DFT results

Task: estimate the DFT-HSE06 result for a-InGaZnO4 containing one V_O (cooling rate = 3 K/ps) (mean over 4 sites with 2 In + 1 Ga + 1 Zn around the O site) (remark: a learned potential made the glass; not checked against measurements).
Answer: minimum single-hop barrier for vacancy migration, q = +2 0.62 eV